single Au adatom on the Pt(111) surface, unreacted with the surface by RPBE (remark: the same calculation in r2SCAN+rVV10 missed its lab check) -> binding energy relative to the free atom (positive = bound) 2.31 eV
single Mo adatom on hydroxylated α-Al2O3(0001), with 15.3 bridging OH per nm², unreacted with the surface by r2SCAN+rVV10 (remark: this method missed its lab check; rests on an intact structure that is metastable against reacting with the surface) -> binding energy relative to the free atom (positive = bound) 0.55 eV
a single Pt adatom on Cu(100), unreacted with the surface by RPBE (remark: the same calculation in r2SCAN+rVV10 missed its lab check) -> binding energy relative to the free atom (positive = bound) 4.39 eV
single Ta atom adsorbed on TiN(111) with a complete O overlayer at the bulk-continuation N sites, unreacted with the surface by RPBE (remark: the same calculation in r2SCAN+rVV10 missed its lab check; an idealized termination) -> binding energy relative to the free atom (positive = bound) 5.28 eV
isolated W adatom on the clean p(2×2) buckled-dimer Ge(100) surface, including any reaction with the surface by DFT (PBEsol) (remark: the same calculation in r2SCAN+rVV10 missed its lab check; it reacts with the surface, and a lower structure may well be missing) -> binding energy relative to the free atom (positive = bound) 6.54 eV
single Mo adatom on β-Si3N4(0001) with 6.0 Si-H and 6.0 NH per nm², including any reaction with the surface by HSE06+D3(BJ)//r2SCAN+rVV10 (remark: the same calculation in r2SCAN+rVV10 missed its lab check; it reacts with the surface, and a lower structure may well be missing) -> binding energy relative to the free atom (positive = bound) 1.09 eV
single Ru adatom on a free monolayer of MoS2, with one top S in 16 missing, unreacted with the surface by DFT (PBEsol) (remark: the same calculation in r2SCAN+rVV10 missed its lab check) -> binding energy relative to the free atom (positive = bound) 5.43 eV
isolated Rh_ad on H:Si(100)-(2×1) (one Si–H bond per dimer atom), including any reaction with the surface by rev-vdW-DF2 (remark: the same calculation in r2SCAN+rVV10 missed its lab check; an atom lies within the surface; it reacts with the surface, and a lower structure may well be missing) -> binding energy relative to the free atom (positive = bound) 4.95 eV
single Ru adatom on bare Si0.5Ge0.5(100), with buckled dimers (p(2×2)), including any reaction with the surface by rev-vdW-DF2 (remark: the same calculation in r2SCAN+rVV10 missed its lab check; it reacts with the surface, and a lower structure may well be missing) -> binding energy relative to the free atom (positive = bound) 5.37 eV
a single Ta adatom on monolayer WS2, unreacted with the surface by DFT (PBEsol) (remark: the same calculation in r2SCAN+rVV10 missed its lab check) -> binding energy relative to the free atom (positive = bound) 2.78 eV
single Al adatom on the Ta(110) surface, unreacted with the surface by DFT (PBEsol) (remark: the same calculation in r2SCAN+rVV10 missed its lab check) -> binding energy relative to the free atom (positive = bound) 3.89 eV
Rh/RuO2(110) (single adatom, bare surface), unreacted with the surface by r2SCAN+rVV10 (remark: this method missed its lab check; the slab's magnetism may be an artefact) -> binding energy relative to the free atom (positive = bound) 3.25 eV
a single Ta adatom on bare TaC(100), unreacted with the surface by r2SCAN+rVV10 (remark: this method missed its lab check) -> binding energy relative to the free atom (positive = bound) 5.23 eV
single Sb atom adsorbed on the distorted bare (100) surface of cubic TaN, unreacted with the surface by RPBE (remark: the same calculation in r2SCAN+rVV10 missed its lab check; a soft, vacancy-free slab, unlike the real crystal) -> binding energy relative to the free atom (positive = bound) 2.20 eV
a single Pd adatom on Ru(0001), with a full layer of H in fcc hollows, including any reaction with the surface by DFT (PBEsol) (remark: the same calculation in r2SCAN+rVV10 missed its lab check; it reacts with the surface, and a lower structure may well be missing) -> binding energy relative to the free atom (positive = bound) 3.45 eV
single In atom adsorbed on the bare (001) surface of W2N in the tetragonal β-Mo2N structure, unreacted with the surface by RPBE (remark: the same calculation in r2SCAN+rVV10 missed its lab check; the surface is metastable, as it has a lower form) -> binding energy relative to the free atom (positive = bound) 2.50 eV
a single Sb adatom on Ti(0001), unreacted with the surface by RPBE (remark: the same calculation in r2SCAN+rVV10 missed its lab check; the slab's magnetism may be an artefact) -> binding energy relative to the free atom (positive = bound) 3.95 eV
single Sn adatom supported on a WSe2 monolayer sheet, unreacted with the surface by r2SCAN+rVV10 (remark: this method missed its lab check) -> binding energy relative to the free atom (positive = bound) 0.98 eV
single Au adatom on monolayer h-BN, unreacted with the surface by HSE06+D3(BJ)//r2SCAN+rVV10 (remark: the same calculation in r2SCAN+rVV10 missed its lab check) -> binding energy relative to the free atom (positive = bound) 0.32 eV
single Mo adatom on chlorinated monoclinic HfO2(-111), with 2.3 terminal Cl and 6.9 bridging Cl per nm², including any reaction with the surface by DFT (PBEsol) (remark: the same calculation in r2SCAN+rVV10 missed its lab check; it reacts with the surface, and a lower structure may well be missing) -> binding energy relative to the free atom (positive = bound) 2.85 eV
isolated Au adatom on a 1T-HfS2 monolayer, unreacted with the surface by rev-vdW-DF2 (remark: the same calculation in r2SCAN+rVV10 missed its lab check; rests on an intact structure that is metastable against reacting with the surface) -> binding energy relative to the free atom (positive = bound) 1.16 eV
single Rh adatom on α-cristobalite SiO2(101) with 4.9 Si-CH3 per nm², unreacted with the surface by r2SCAN+rVV10 (remark: this method missed its lab check; an atom lies within the surface) -> binding energy relative to the free atom (positive = bound) 1.56 eV
a single Pt adatom on Ir(111), unreacted with the surface by DFT (PBEsol) (remark: the same calculation in r2SCAN+rVV10 missed its lab check; the program warned about an electronic state) -> binding energy relative to the free atom (positive = bound) 5.40 eV
single In adatom on clean NiSi(010) (Pnma setting with b as the shortest axis), unreacted with the surface by RPBE (remark: the same calculation in r2SCAN+rVV10 missed its lab check; the thin slab distorts; the surface is metastable, as it has a lower form) -> binding energy relative to the free atom (positive = bound) 2.62 eV